[ωB97M-V//ωB97X-D3(BJ)] the gas-phase ligand exchange Rh(acac)(cod) + SiH(CH3)3 → RhH(cod) + Si(CH3)3(OC(CH3)(CHC(CH3)(O))), acac: acetylacetonate, cod: 1,5-cyclooctadiene: transmission coefficient κ (Eckart tunneling, highest TS, 100 °C) = 1, transmission coefficient κ (Eckart tunneling, highest TS, 200 °C) = 1, transmission coefficient κ (Eckart tunneling, highest TS, 300 °C) = 1, transmission coefficient κ (Eckart tunneling, highest TS, 400 °C) = 1
[rev-vdW-DF2] adsorbed Co(CH2CHCH) on Co/Si-terminated CoSi2(110) (remark: some starts fell apart, so it may be short-lived): max. C-C bond length (adsorbate) = 1.51 Å
[PBEsol + non-self-consistent spin-orbit coupling on rescaled r2SCAN geometries] tetragonal Al3Zr (I4/mmm, no. 139), free-standing 3.66 nm thick (001) film, D023 structure, 25 atomic layers, both faces Al-terminated and cut 2.14 Å above the next Al/Zr layer, 300 K, current along [110] (remark: not checked against measurements): ballistic electrical conductance per unit width with a rigid -0.2 eV shift of the Fermi level = 19.1 G₀/nm, ballistic electrical conductance per unit width with a rigid -0.1 eV shift of the Fermi level = 19.9 G₀/nm, ballistic electrical conductance per unit width with a rigid +0.1 eV shift of the Fermi level = 21.3 G₀/nm, ballistic electrical conductance per unit width with a rigid +0.2 eV shift of the Fermi level = 23.4 G₀/nm
[r2SCAN] V_Si with 3 H atoms added, near the interface of Si3N4 on Si(001), 1.2 Å into the Si from interface 1 (remark: one site in one model; the defect moves or rebonds away from this site; includes a wider rearrangement of the stack; a nearby site is lower; a lower state of another sort isn't counted; its depth differs with its charge; not checked against measurements): binding energy against dissociation into 3 free H atoms (positive = bound), with charge +1 conserved = 9.92 eV
[PBEsol] α-cristobalite SiO2(101) surface with 4.9 single silanol groups per nm², band of the C-C stretch of CH bonded to two C and Hf (the lower in wavenumber of 2 such; one mode per cell) at the reacting site after the step O-H* + Hf(MeCp)2Me(OMe) → O-Hf(MeCp)Me(OMe)* + MeCpH, 1.6 nm² cell (remark: such values missed their lab check in r2SCAN+rVV10; the product may have lower forms): harm. freq. = 1360 cm-1
[r2SCAN + Landauer transport] Cu_Sc at the Σ3 (112)[1-10] STGB in L1₂ Al3Sc, 1.22 solute atoms per nm² (remark: this method missed its lab check on pure metals' clean boundaries; the solute changed the boundary's structure; may not be converged): segregation-induced change in GB specific resistance = -0.080 fΩ m², area-normalized resistance = 1.70 fΩ m², R̄ = 48.9 %, ballistic Landauer conductance per unit area = 0.2871 ×10¹⁵ S/m²
[LC-ωPBE-D3(BJ)/SMD//B3LYP-D4] Zr–O bond cleavage in Zr(OH)2F-OZr(OH)3 (a cluster model of ZrO2) by H3PO4 in aqueous solution, 3 further explicit waters, etchant at 1 mol/L, a path on which the metal first binds the new group (remark: this method missed its lab check; includes the metal's uptake of water; the metal may hold too few waters; forms with a further bridge, which can be much lower, were left out): Gibbs free energy of the product complex relative to the separated reactants at 25 °C = -116.7 kJ/mol
[HSE06 on r2SCAN geometries] a-In–Ga–Zn–O with cation ratio In:Ga:Zn = 5:1:3, Zn atom (bonded to 4 O; 2.18 Å from the defect) at an O vacancy (charge +2; the missing O was bonded to 3 In and 1 Zn; nearest metals Zn at 2.2 Å, In at 2.4 Å, In at 2.5 Å, In at 2.6 Å and In at 3.0 Å) (remark: such values missed their lab check; a learned potential made the glass): ⁶⁷Zn C_Q = 44.4 MHz
[r2SCAN+rVV10] freestanding (001)-oriented ZrO2 thin film 6 cation layers thick, cut from the ferroelectric orthorhombic Pca2_1 phase, polar axis c, 1×2 cell, with 2 × (OH⁻ added on the positive face and H⁺ added on the negative face), doped with 2 Gd for Zr and 1 O vacancy per 53 Å² cell, dopants in the outermost cation layer at the polarization's negative face (remark: not checked against measurements; includes a lasting rearrangement of the host): average change in bond vectors upon doping, cation layer 1 counted from the polarization-positive face = 0.01 Å, average change in bond vectors upon doping, cation layer 2 counted from the polarization-positive face = 0.01 Å, average change in bond vectors upon doping, cation layer 3 counted from the polarization-positive face = 0.03 Å, average change in bond vectors upon doping, cation layer 4 counted from the polarization-positive face = 0.08 Å, average change in bond vectors upon doping, cation layer 5 counted from the polarization-positive face = 0.34 Å, average change in bond vectors upon doping, cation layer 6 counted from the polarization-positive face = 0.49 Å
[r2SCAN+rVV10] a rearranged form of bare β-Ga2O3(010), after adsorbing 7.3 HBr per nm², 1.37 nm² cell (remark: a rebuilt layer, which a real surface needn't reach): vacuum level shift relative to the unmodified surface, referenced to the electrostatic potential deep in the slab = -0.02 eV
[HSE06-D3//r2SCAN+rVV10] EtSH adsorbed on bare tetragonal SrTiO3(001), SrO-ended, coverage 0.83 per nm², reacted: split into C2H5S (on Sr) and H (on O), 1 S-H bond opened (remark: not checked against measurements; the real surface's reconstruction is left out; other products may be lower): reactive chemisorption energy, gas-phase reference (negative = exothermic) = -2.11 eV
[PBEsol on HSE06 geometries] InGaZnO4 (P2/m), Mg on Zn's site next to W on In's site, Ga and Zn ordered in rows, charge +2, spin 1/2, on the In site with 6 O at a mean 2.19 Å, about C1 symmetry, nucleus: Mg with 5 O at 1.95 to 2.18 Å, part of the defect, 3.6 Å from the atom with the most spin (remark: sensitive to the k-mesh): magnesium-25 quadrupole coupling constant eQV_zz/h = 5.29 MHz, atomic spin population (Voronoi partitioning) = 0.000 electrons